formula & symmetry & case & functional & remark & result \\
\hline
a-SiO$_2$ with 4.1 surface OH sites per nm² & - & band of the symmetric Si-O stretch of O bonded to two Si (mixed with the rock of CH3 bonded to Si; motion of the slab's own bonds; 2 modes per cell) at the reacting site after the step O-H* + O-SiMe2(NMe2)* → (O)2SiMe2* + HNMe2 (earlier: SiMe2(NMe2)2 binds at O-H and loses NMe2 as HNMe2), cell area 1.5 nm² & PBEsol & not checked against measurements; one small patch, and a learned potential made the glass; the product may have lower forms; less sure, as it couples to atoms that were held; rough, from few k-points & infrared band strength per cell, summed over the two in-plane axes 190 km/mol \\
F on O's site in amorphous In-Zn oxide (In:Zn = 5:1) & - & - & DD-PBE0 & a learned potential made the glass; not checked against measurements; the sites that gave a value needn't be typical; some of the neutral vacancies are shallow in r2SCAN, and may ionise in a larger cell & standard deviation over sites of the Fermi level, counted upwards from the conduction band minimum, at which the ion takes two electrons and parts into a neutral O vacancy and a distant ion (charge +1) 0.43 eV \\
H interstitial in an amorphous In-Ga mixed oxide (In:Ga = 1:2 by moles of metal) & - & simulation cell of 180 atoms, sample ID 2 & DD-PBE0 + transition-state theory with r2SCAN prefactors & a learned potential made the glass; the activation energy is too high, to judge by measurements & trap-limited defect diffusivity at 100 °C as log10(D in cm²/s), E$_F$ at the CBM, trapping in charge state -1 -19.7; trap-limited defect diffusivity at 200 °C as log10(D in cm²/s), E$_F$ at the CBM, trapping in charge state -1 -15.7; trap-limited defect diffusivity at 300 °C as log10(D in cm²/s), E$_F$ at the CBM, trapping in charge state -1 -13.1; trap-limited defect diffusivity at 400 °C as log10(D in cm²/s), E$_F$ at the CBM, trapping in charge state -1 -11.3 \\
diamond cubic Si & Fd-3m & As on Si's site next to As on Si's site, net spin 0 μB at charge +2 and 1 μB at charge +1 & r2SCAN & the pair isn't bound at some charges; such barriers missed their lab check, and real ones can be far lower & Marcus-theory energy barrier to electron capture, initial charge +2 0.20 eV; ΔE$_b$ for h⁺ capture (Marcus), initial charge state +1 0.01 eV \\
ferroelectric Pca2_1 Hf$_{0.5}$Zr$_{0.5}$O$_2$(001) film sandwiched between W(110) electrodes under short-circuit conditions & - & 8 cation planes thick, ordered alloy, bcc W strained to fit the film, abrupt single-domain model, polarization counted from cubic fluorite, with W in place of all the outermost cations and 1 O added for each outermost cation at its top interface, polarized away from the top interface & TASK on r2SCAN+rVV10 geometries & not checked against measurements; the film became distorted at an interface & top-interface n-type SBH change from its stoichiometric value 1.04 eV \\
alpha-aluminum(III) oxide & No. 167 & hafnium substituting for aluminum adjacent to yttrium substituting for aluminum, charge -1, atom: O with 2 Al at 1.80 to 2.02 Å, 1 Hf at 2.05 Å and 1 Y at 2.09 Å, 2.0 Å from the defect & PBEsol ΔSCF on r2SCAN geometries & such values missed their lab check & O 1s core-level shift relative to the perfect crystal -1.04 eV \\
a-InGaZnO$_4$ at a low density of 5.24 g/cm³ & - & O atom (bonded to 1 In, 1 Ga and 1 Zn; 3.12 Å from the defect) at an O vacancy with one H 3.7 Å away (charge -1; as H on metal; the missing O was bonded to 1 In and 2 Zn; the metals nearest to the vacant site are In at 1.7 Å, Zn at 1.8 Å, Zn at 1.9 Å, Zn at 2.5 Å and Zn at 3.2 Å) & r2SCAN & not checked against measurements; a learned potential made the glass; metals trap two of the electrons, and in HSE06 such forms are almost never as stable as charge +1; without the cell's charged background, about 0.2 eV higher per unit of positive charge; with the core hole its sign may differ & initial-state chemical shift of the O 1s binding energy from its mean in the defect-free film -0.18 eV; initial-state O 1s core-level binding energy shift relative to the same atom in the defect-free structure 0.06 eV \\
monoclinic zirconium(IV) oxide & No. 14 & nitrogen substituting for oxygen adjacent to scandium substituting for zirconium, charge -1, spin 1/2, on the O site with 4 Zr at a mean 2.21 Å, about C1 symmetry, nucleus: O with 2 Zr at 2.05 to 2.13 Å and 1 Sc at 2.07 Å, 2.64 Å from the atom with the most spin & HSE06 & this charge is never the stable one & smallest-magnitude principal value of the ¹⁷O hyperfine tensor -6.85 MHz; ¹⁷O principal hyperfine coupling constant (middle by magnitude) -7.03 MHz; ¹⁷O principal hyperfine coupling constant (largest in magnitude) -28.3 MHz; core-polarisation term of the isotropic ¹⁷O HFCC 5.70 MHz \\